{"formula": "platinum diselenide (0001) [P-3m1] on top of MgB9N(0001) [R-3m]", "xc": "r2SCAN+rVV10", "remark": "this method failed a lab check: work of separation", "work of separation [J/m²]": 0.76}
{"formula": "P63/mmc WS2(0001) on R3m MoS2(0001)", "xc": "r2SCAN+rVV10", "work of separation [J/m²]": 0.36, "shortest distance across [Å]": 3.54, "interface dipole [eV]": -0.03}
{"formula": "R-3m KLuS2(0001) on P3221 CaIr2P2(0001)", "xc": "r2SCAN+rVV10", "work of separation [J/m²]": 0.45, "shortest distance across [Å]": 3.27, "interface dipole [eV]": -2.88}
{"formula": "R3m GeTe(11-20) on I-42d CuBS2(101)", "xc": "r2SCAN+rVV10", "work of separation [J/m²]": 1.02, "shortest distance across [Å]": 2.40, "interface dipole [eV]": -0.02}
{"formula": "magnesium phosphide (100) [Ia-3] on top of copper zinc germanium sulfide (001) [I-42m]", "xc": "r2SCAN+rVV10", "work of separation [J/m²]": 0.76, "shortest distance across [Å]": 2.21, "interface dipole [eV]": -0.15}
{"formula": "scandium trialuminide (100) [Pm-3m] on top of chromium nitride (100) [Fm-3m]", "xc": "r2SCAN+rVV10", "remark": "this method failed a lab check: work of separation", "work of separation [J/m²]": 3.08}
{"formula": "Pnma Nb2C(100) on 4H SiC(10-10)", "xc": "r2SCAN+rVV10", "remark": "this method failed a lab check: work of separation", "work of separation [J/m²]": 3.82}
{"formula": "AlGaN2(110) [Pmc21] [wurtzite (10-10)] on top of gallium selenide (0001) [P63/mmc]", "xc": "r2SCAN+rVV10", "work of separation [J/m²]": 0.37, "shortest distance across [Å]": 3.31, "interface dipole [eV]": 0.25}
{"formula": "lead(001) on diplatinum silicide (112)", "xc": "r2SCAN+rVV10", "work of separation [J/m²]": 1.67, "work of adhesion (at most twice the metal's surface energy) [J/m²]": 0.93, "contact angle [degrees]": 0, "spacing [Å]": 2.34}
{"formula": "P-6m2 InSe(0001) on R-3m Al4C3(0001)", "xc": "r2SCAN+rVV10", "work of separation [J/m²]": 0.33, "shortest distance across [Å]": 3.15, "interface dipole [eV]": 0.10}
{"formula": "lanthanum tristannide (110) [Pm-3m] on top of tricalcium tungstate (10-1) [P21/c]", "xc": "r2SCAN+rVV10", "remark": "this method failed a lab check: work of separation", "work of separation [J/m²]": 1.10}
{"formula": "tantalum carbide (100) [Fm-3m] on top of calcium scandate (001) [Pnma]", "xc": "r2SCAN+rVV10", "remark": "this method failed a lab check: work of separation", "work of separation [J/m²]": 1.61}